First-principles data

When YRhPd2B [P4/mmm] is calculated with r2SCAN, the optical absorption per unit volume of a small spherical particle in water between 400 and 700 nm is 14 μm²/μm³ and the optical absorption per unit volume of a small spherical particle in water between 700 and 1350 nm is 5.9 μm²/μm³.